First-principles data

TiClI3 (space group P63mc, #186), P = 1.5 GPa / MACE-MPA-0+D3(BJ) (machine-learned potential) / atomic volume 35.8 Å^3/atom
Pb3Zr2SnO9 (space group P3m1, #156) / GGA-PBEsol / bulk modulus 133 GPa
PbSi5C6 (space group P-4m2) / r2SCAN+D3(BJ) / average electron effective mass 0.33 m0
La2RhAuC (space group P4/mmm, #123) / HSE / E_form -0.65 eV atom⁻¹